LAK on r2SCAN geometries gives a Zn atom (bonded to 4 O; 3.82 Å from the defect) at an O vacancy (charge +2; the missing O was bonded to 1 In and 2 Ga; nearest metals Ga at 1.8 Å, In at 2.4 Å, Ga at 2.7 Å, Ga at 3.2 Å and In at 3.6 Å) in amorphous mixed oxide of indium, gallium and zinc in the atomic proportions 1:1:2 (remark: such values missed their lab check; a learned potential made the glass) a ⁶⁷Zn quadrupolar coupling constant C_Q of 19.2 MHz. ωB97M-V//r2SCAN+rVV10 gives the reaction Al* + 3 F* + HBr(g) → Al vacancy + AlF2Br(g) + HF(g) at a top Al atom (originally bonded to 6 F) on α-AlF3(01-12) at its sixfold site (1.92 nm² cell) (remark: r2SCAN+rVV10 missed its lab check on which materials etch) a net reaction energy per atom removed of 5.74 eV. DFT (r2SCAN) gives orthorhombic MgZnO₂ (Pmc2₁) doped with Ge at 3.12% of the Mg sites, i.e. 6.6×10²⁰ Ge per cm³ (ordered alloy, periodic dopants in charge state q = 0, undoped lattice parameters from r2SCAN, w/o SOC) (remark: not checked against measurements) a doped-to-undoped conduction band velocity ratio at the filling level for one electron per dopant, corrected for supercell band folding of 0.93, a Bloch spectral weight of the unfolded CB where EF would lie if each dopant donated one electron of 88 %, a proportion of conduction-band wavefunction weight on Ge sites at EF assuming one electron per dopant of 2.5 % and a projection of the pristine host conduction band onto the atom the dopant replaces, at the Fermi energy assuming one electron per dopant of 0.3 %. TASK gives an O vacancy with added H near the interface of Hf₀.₅Zr₀.₅O₂/SiO₂ on Si(001) (0.1 Å into the amorphous SiO2 from interface 2, the first interface of SiO2 with Hf0.5Zr0.5O2) (remark: one site in one model; a metastable level in HSE06; the passivant doesn't stay bonded at the defect; its depth differs with its charge; the same calculation in HSE06 missed its lab check) a thermodynamic transition level ε(+3/+2) relative to the Si valence band maximum of 0.25 eV. DFT (r2SCAN) gives an O atom (bonded to 1 In and 3 Zn; 3.44 Å from the defect) at interstitial H (charge -1; as H on metal; nearest metals Zn at 1.7 Å, Zn at 1.7 Å, Ga at 2.9 Å, Zn at 3.1 Å and Ga at 3.4 Å) in amorphous In-Ga-Zn oxide (In:Ga:Zn = 1:3:6) (remark: such values missed their lab check; a learned potential made the glass; usually not the lowest form at this charge; the sign means little, as η is near 1) a ¹⁷O quadrupole coupling constant (C_Q) of 1.56 MHz and an electric-field-gradient (EFG) asymmetry η of 0.98. transition-state theory on HSE06//r2SCAN+rVV10 with r2SCAN+rVV10's prefactor predicts that an isolated Mg atom adsorbed on the basal plane of single-layer 1T-HfS₂ (remark: the same calculation in r2SCAN+rVV10 missed its lab check on barriers; the program warned about an electronic state; may depend on the cell and k-mesh) has an adatom hop rate per path along the easy diffusion direction at 25 °C of 8.1e+07 s⁻¹, an adatom hop rate per path along the easy diffusion direction at 100 °C of 9.2e+08 s⁻¹, an adatom hop rate per path along the easy diffusion direction at 250 °C of 1.5e+10 s⁻¹ and an adatom hop rate per path along the easy diffusion direction at 400 °C of 6.9e+10 s⁻¹. r2SCAN+rVV10 on rev-vdW-DF2 geometries predicts that an ordered monolayer of the phosphonic acid C11H26NO3P (R-PO(OH)2 → RPO3H* + ½ H2, R = 11-aminoundecyl) on pristine Mo(110) (molecules packed at 4.77 per nm², 1 to a cell) (remark: this kind of calculation missed its lab check; such changes were mostly too negative) has a work function change upon coating of -3.67 eV. hybrid DFT (HSE06) predicts that B on Si's site next to F on O's site in HfSiO4 in I41/amd (charge -1, spin 1/2, about Cs symmetry, nucleus: B with 3 O at 1.44 to 1.46 Å, part of the defect and with the most spin) (remark: this charge is never the stable one; the sign means little, as η is near 1) has a ¹¹B quadrupolar coupling constant CQ of -0.57 MHz and an EFG asymmetry (Vxx − Vyy)/Vzz of 0.90. ωB97M-V//r2SCAN+rVV10 gives OH adsorbed on 4H-SiC(000-1), with one H on each top C atom (coverage 1.02 per nm², intact) (remark: not checked against measurements; a bond of the surface opens) an E_slab+ads − E_slab − E_ads,free of -1.35 eV. r2SCAN on HSE06 geometries gives a defect pair of a magnesium dopant on a zirconium site and a hafnium dopant on a zirconium site in monoclinic O₂Zr in #14 (charge -1, spin 1/2, about C1 symmetry, nucleus: O with 1 Mg at 2.18 Å, 1 Zr at 2.20 Å and 1 Hf at 2.23 Å, with the most spin) (remark: this charge is never the stable one; in a test radical the isotropic part was over 25% off the all-electron value) an a_iso(¹⁷O) of -90.9 MHz and a ¹⁷O anisotropic HFCC A_aniso (A∥ = A_iso + 2A_aniso) of -117 MHz. PBEsol on rescaled r2SCAN geometries predicts that a fluorine interstitial defect in IrSi in #62 (F_Si plus the kicked-out Si atom, p_F₂ = 1 bar, competing compounds not considered) (remark: not checked against measurements) has a log10 of the fluorine solubility (atoms per host atom) at 100 °C of -14.5, a log10 of the fluorine solubility (atoms per host atom) at 400 °C of -10.0 and a log10 of the fluorine solubility (atoms per host atom) at 800 °C of -7.9. rev-vdW-DF2 gives Al(C₂H₅)₃Cl on the Al/Cu-terminated η2-CuAl(001) surface, with a the longest and b the shortest cell axis a net Bader charge of the adsorbate of -0.88 e, a work function change upon adsorption at one adsorbate per 1.23 nm² of -0.22 eV and an upper end of the adsorbate's harmonic vibrational spectrum of 3001 cm-1. r2SCAN-D4//ωB97X-D3(BJ) predicts that the gas-phase abstraction Mo(PhMe)2 + H → Mo(cyclo[C(CH2)CHCHCHCHCH])(PhMe) + H2 (remark: the same calculation in ωB97M-V missed its lab check on activation energies) has a ΔH‡(298 K) relative to separated reactants on the doublet surface of -0.2 kJ mol⁻¹. LAK on r2SCAN geometries predicts that R3m-phase InGaZnO₄ doped on the O site at S/(S + O) = 2.78 at.% (1.4×10²¹ S atoms/cm³) (Ga–Zn layer-segregated crystal, periodically repeated neutral dopant, mirror-only (m) site next to 1 Ga and 3 Zn, fixed undoped r2SCAN cell, no spin–orbit coupling) (remark: not checked against measurements) has a calculated host bandgap before doping of 1.981 eV. r2SCAN with a full core hole gives an O atom (neighbours In at 2.05 Å (which has 4 O), In at 2.16 Å (6 O), In at 2.38 Å (6 O), In at 2.41 Å (6 O); 1.82 Å from the defect) at an O vacancy (charge +2; the missing O was bonded to 3 In; nearest metals In at 2.2 Å, In at 2.4 Å, In at 2.6 Å, In at 3.2 Å and Zn at 3.3 Å) in amorphous In-Zn-O with In:Zn = 2:1 (remark: such values missed their lab check; a learned potential made the glass) an O K-edge XANES onset shift (same atom, with defect minus without) of -0.80 eV and an O K-edge absorption centroid shift relative to the same atom without the defect of -0.12 eV. r2SCAN on r2SCAN+rVV10 geometries predicts that a C atom (in C5H13O2Si; bonded to 3 H and C) of reacted Si(nPr)(OMe)3 (split into C5H13O2Si (on W) and CH3O (on W)) on bare W(110) (coverage 0.67 per nm²) (remark: other products may be lower) has a Bader charge on C in the ground state of 0.07 e. HSE06 on r2SCAN geometries gives a Zn atom (bonded to 5 O; 4.00 Å from the defect) at interstitial H (charge -1; as H on metal; nearest metals Zn at 1.6 Å, Zn at 1.7 Å, Ga at 2.5 Å, Zn at 2.9 Å and Zn at 2.9 Å) in amorphous Ga-Zn-O with Ga:Zn = 1:2 (remark: such values missed their lab check; a learned potential made the glass; usually not the lowest form at this charge; includes a lasting rearrangement of the glass; the sign means little, as η is near 1) a ⁶⁷Zn quadrupolar coupling constant C_Q of 30.9 MHz. RPBE on r2SCAN geometries gives an extra Na atom in amorphous W64B20N16 (relaxed from the largest voids, mean over sites) (remark: not checked against measurements; a learned potential made the glass) an E_sol (ref. bulk Na) of 2.79 eV. DFT (r2SCAN) gives interstitial helium diffusion in NTa in #189 (He surrounded by 2 Ta and 2 N at the rate-determining saddle point for three-dimensional diffusion) (remark: rough, from a coarse k-mesh) a defect relaxation volume of 9.3 Å3. HSE06 ΔSCF on r2SCAN+rVV10 geometries predicts that a Ti atom (bonded to 4 F, and to 2 O of the surface) of intact adsorbed TiF4 on hydroxylated m-HfO₂(1̄11) with terminal and bridging OH coverages of 2.3 and 2.3 nm⁻² (0.76 nm⁻² coverage) (remark: not checked against measurements; less sure, as electrons probably drifted into a level that the hole pulls down; less sure for a transition metal in a compound) has a ΔEB(Ti 2p3/2) relative to Ti bound to 4 F in TiF₄(g) of -2.98 eV. hybrid DFT (HSE06) gives O-vacancy defect in amorphous In₂O₃ (Fermi level at the conduction band edge, relative to ½O₂) (remark: a learned potential made the glass; not checked against measurements) a standard deviation across samples of the minimum formation energy over all sites, charge +2 of 0.21 eV. hybrid DFT (HSE06) predicts that an As vacancy near the interface of Al2O3 on As-terminated In0.5Ga0.5As(001) (9.7 Å into the In0.5Ga0.5As from interface 1, the upper As-terminated (001) face of In0.5Ga0.5As against Al2O3, at a site bonded to 2 Ga + 2 In) (remark: one site in one model; one charge is only metastable; this method missed its lab check; includes rebonding) has a 1D configuration coordinate offset ΔQ, charge states +3/+1 of 18.1 amu^½ Å. ωB97M-V/SMD//B3LYP-D4 predicts that the second intermediate in the aqueous cleavage of the Si-O bond of Si(CH3)F2-OSiH3 (a cluster model of a low-k organosilicate) by H3PO4 (3 further explicit waters, etchant at 1 mol/L, associative path; at this point: adduct) has a Si-O WBO (bond to leaving group) of 0.32, a q_IAO(central Si) of 1.88 e and an IAO charge on the leaving O of -0.85 e. r2SCAN+rVV10 gives the etch step *Zn + *OH + HBr(g) → *Zn-Br + H2O(g) (HBr turning OH into H2O, with its Br going to Zn) on amorphous InGaZnO₄ (6.9 OH/nm²) (1.16 nm² supercell) (remark: not checked against measurements; a higher saddle may lie on the way; no saddle was found; one patch of a glass that a learned potential made; the surface is metastable, as it has a lower form) an effective barrier including desorption, defined as the largest rise from any state to a later state of 0.29 eV.